First-principles data

interface between hafnium disilicide and silicon (100) by r2SCAN -> interface energy per unit area 1.11 J m⁻²
Na2PtO2 (001) covered by terbium arsenide (100), coincidence cell 2 by r2SCAN+rVV10 -> shortest distance across the interface 2.38 angstrom, interfacial dipole energy 1.93 eV
bismuth ferrite (11-20) covered by AlB2-type yttrium disilicide (10-11) by r2SCAN+rVV10 -> shortest distance across the interface 1.65 angstrom, interfacial dipole energy -0.390 eV
ScBi2O6 in P321 by r2SCAN -> density 7.68 g/cc, energy relative to competing phases 81 meV atom⁻¹, cohesive energy per atom 4.57 eV per atom, DOS at the Fermi level 0.22 per eV per atom
P63mc MoN(10-10) on I4/mmm Ba2ZnN2(001) by r2SCAN+rVV10 with HSE06 band edges (remark: this method failed a lab check: a barrier's change between two metals on one substrate) -> electron Schottky barrier 0.122 eV, hole Schottky barrier 1.06 eV
K2HgO2 (001) covered by bismuth germanate (100) by r2SCAN+rVV10 -> work of separation 0.428 J m⁻², shortest distance across the interface 2.22 angstrom, interfacial dipole energy 1.40 eV
I4/mmm KrF2(112) on Pnma CaZrO3(010) by r2SCAN+rVV10 -> work of separation 1.31 J m⁻², shortest distance across the interface 1.95 angstrom, interfacial dipole energy 1.95 eV
lead polonide (111) covered by CoPt (101) by r2SCAN+rVV10 -> shortest distance across the interface 2.73 angstrom, interfacial dipole energy 1.65 eV
zinc orthostannate (101) [spinel (111)] covered by erbium (0001) by r2SCAN+rVV10 with HSE06 band edges (remark: this method failed a lab check: a barrier's change between two metals on one substrate; 4f levels left out) -> electron Schottky barrier -0.229 eV, hole Schottky barrier 3.04 eV
Pm-3m VRh3(110) on Fm-3m NiSi2(110), fit 2 by r2SCAN+rVV10 -> work of separation 4.42 J m⁻², shortest distance across the interface 2.31 angstrom, contact potential difference Φ(VRh3) − Φ(NiSi2) -0.530 eV
CoFe3B4 in Pm by r2SCAN -> maximum magnetic moment on an individual atom 2.12 μB, Js 0.00 T, absolute DOS spin polarization at EF 0.00 %, E(lowest non-FM order) − E(FM) -44 meV per magnetic atom
film of Rb2PtC2 (10-10) on antimony telluride (0001) by r2SCAN+rVV10 with HSE06 band edges -> band offset VBM(Rb2PtC2) − VBM(Sb2Te3) 0.538 eV, band offset CBM(Rb2PtC2) − CBM(Sb2Te3) 1.81 eV
barium peroxide (110) covered by dimolybdenum carbide (010) by r2SCAN+rVV10 with HSE06 band edges (remark: this method failed a lab check: a barrier's change between two metals on one substrate) -> electron Schottky barrier 0.778 eV, hole Schottky barrier 3.08 eV
film of MgAs4 (100) on bismuth metasilicate (110) by r2SCAN+rVV10 with HSE06 band edges -> band offset VBM(MgAs4) − VBM(Bi2SiO5) 2.05 eV, band offset CBM(MgAs4) − CBM(Bi2SiO5) -0.283 eV
R-3m CuFeO2(01-12) on C2/m Ga2O3(100) by r2SCAN+rVV10 -> work of separation 1.53 J m⁻², shortest distance across the interface 1.95 angstrom, interfacial dipole energy 0.00934 eV
P-3m1 CaMg2As2(0001) on P63/mmc WSe2(0001) by r2SCAN+rVV10 -> work of separation 0.383 J m⁻², shortest distance across the interface 3.01 angstrom, interfacial dipole energy -0.109 eV
film of hexagonal molybdenum ditelluride (0001) on gallium(II) sulfide (0001) by r2SCAN+rVV10 with HSE06 band edges -> band offset VBM(MoTe2) − VBM(GaS) 0.966 eV, band offset CBM(MoTe2) − CBM(GaS) -0.103 eV
amorphous alumina with a tin overlayer by r2SCAN (remark: a learned potential made the glass) -> vacuum work function of the separated metal slab 4.19 eV, work of adhesion Wad for rigid separation 0.472 J m⁻²
Pt5Sc4Sr in R-3m by r2SCAN+rVV10 -> density 10.46 g/cc, energy relative to competing phases 22 meV atom⁻¹, cohesive energy per atom 6.13 eV per atom, DOS at the Fermi level 0.43 per eV per atom
Cu3VS4 (110) covered by Na2PtO2 (001) by r2SCAN+rVV10 -> work of separation 1.02 J m⁻², shortest distance across the interface 1.84 angstrom, interfacial dipole energy -0.869 eV
rhombohedral alumina (01-12) covered by cadmium metaarsenate (10-10) by r2SCAN+rVV10 -> work of separation 2.24 J m⁻², shortest distance across the interface 1.81 angstrom, interfacial dipole energy 2.60 eV
bismuth oxytelluride (103) covered by gold (111) by r2SCAN+rVV10 (remark: this method failed a lab check: work of separation) -> work of separation 1.14 J m⁻²
SrNbO3 (100) covered by tin (100) by r2SCAN+rVV10 -> work of separation 1.35 J m⁻², shortest distance across the interface 2.92 angstrom, contact potential difference Φ(Sn) − Φ(SrNbO3) 1.86 eV
La2(CN2)3 in C2/c by r2SCAN -> ΔHf -0.9 eV per atom [lab value: La2(CN2)3 (phase not stated): formation enthalpy -229 kcal/mol (298 K)]